Simulation summary

[r²SCAN+rVV10] clean Si(111) 2×2 surface with Si adatoms, reaction InCl3(g) → InCl2* + Cl* (dissociative adsorption; InCl2 goes to the Si rest atom and Cl to the Si adatom) at an adatom and the nearest rest atom (bare Si and bare Si), A = 1.54 nm² per surface cell (remark: this method missed its lab check on barriers; no saddle was found): Ea (relative to the path's starting point) = 0.00 eV
[rev-vdW-DF2//r²SCAN+rVV10] Ge(110) with a monolayer of H (one on each outermost Ge atom), etch step (*Ge)(*GeH)GeCl2 → the surface without it + GeCl2(g) (GeCl2 leaving; once the site has reacted with 1 HCl), simulation cell of 1.36 nm² (remark: r2SCAN+rVV10 missed its lab check on barriers): reaction barrier height = 0.70 eV, reverse activation energy relative to the adsorbed products = 0.72 eV
[rev-vdW-DF2//r²SCAN+rVV10] H-terminated Si0.5Ge0.5(100)-(2×1) with one H per dimer atom, etch step (*Ge)2(*GeH)SiH + HCl(g) → (*Ge)(*GeH)SiHCl + *GeH (HCl breaking the Si-Ge back bond), 1.22 nm² slab cell, reaction at the Si with starting bonds of 1.49 Å to H and 2.38, 2.39 and 2.45 Å to Ge, of which the 2.38 Å one is cleaved (remark: r2SCAN+rVV10 missed its lab check on barriers; a lower path may exist; one random arrangement of the alloy): barrier height ΔE‡ above the adsorbed pre-reaction complex = 1.27 eV, energy of the transition state with respect to the infinitely separated reactants = 1.07 eV, ΔE‡_rev = 1.06 eV, overall forward barrier (maximum energy rise between any two states in reaction order) = 1.27 eV
[rev-vdW-DF2//r²SCAN+rVV10] bare α-quartz SiO2(0001) closed by siloxane bridges, etch step (*O)SiF3 + HCl(g) → *OH + SiClF3(g) (HCl breaking the last Si-O back bond; once the site has reacted with 3 HF), simulation cell of 1.44 nm² (remark: r2SCAN+rVV10 missed its lab check on barriers): barrier height ΔE‡ above the adsorbed pre-reaction complex = 1.25 eV, energy of the transition state with respect to the infinitely separated reactants = 1.03 eV, reverse activation energy relative to the adsorbed products = 1.06 eV, overall reaction barrier, taken as the greatest climb from any state to a later one on the energy profile including desorption = 1.25 eV
[r²SCAN+rVV10] β-Si3N4(0001) with 6.0 F and 6.0 NH per nm², etch step (*N)2(*NH)SiF + Cl(g) → (*N)2SiClF + *NH• (Cl• breaking the Si-N back bond (to *NH), from the Si side), 1.50 nm² cell (remark: this method missed its lab check on barriers; a higher saddle may lie on the way; a lower path may exist; any barrier to the etchant's arrival is left out; semilocal DFT tends to lower or remove radicals' barriers; the gas has taken charge in one state, which semilocal DFT tends to put too low; the saddle covers only a later part of the step; the saddle may be that of another motion): barrier height measured from the adsorbed state = 4.28 eV, largest cumulative energy rise between any state and a later one on the reaction pathway = 4.28 eV